Crystal & System & Method & Remark & Result \\
\hline
amorphous InGaZnO4 with 6.9 OH groups/nm² & Al atom (in AlClHO; bonded to O and Cl, and to 2 O of the surface) of the adsorbed product of the step O-AlMeCl* + H2O → O-AlCl(OH)* + CH4 (earlier: AlMe2Cl monomer binds at O-H and loses Me as CH4), θ = 0.86 nm⁻² & r2SCAN on r2SCAN+rVV10 geometries & one small patch, and a learned potential made the glass; the surface is metastable, as it has a lower form; the product may have lower forms & ground-state q_Bader(Al) 2.45 e; net Bader charge of the core-ionized aluminum atom, core-hole charge included 2.84 e; number of electrons gained by the adsorbate on core-hole formation from Bader analysis, which overestimates the charge transfer 0.33 \\
F occupying the oxygen site in amorphous 4:1:1 In-Ga-Zn oxide & at an O position whose bonds to In were 2.05, 2.18, 2.26 and 2.46 Å long before the defect was created & HSE06 hybrid DFT & a learned potential made the glass; not checked against measurements; one site in one model & ΔE for filling V_O with ½F2 (q = 0 → +1, E_F = E_CBM, negative if favorable) -4.91 eV; ΔE for filling V_O with ½F2 (q = +2 → +1, E_F = E_CBM, negative if favorable) -3.90 eV \\